Formula; System; Theory; R_Mo–S [angstrom]; Distance between the central Mo atom and a coordinating F atom [angstrom]; F–Mo–F angle [degrees]; F–Mo–S angle [degrees]
gaseous MoSF2⁻; quartet, anion of: difluorosulfidomolybdenum; ωB97X-D3(BJ); 2.177; 1.931; 123; 118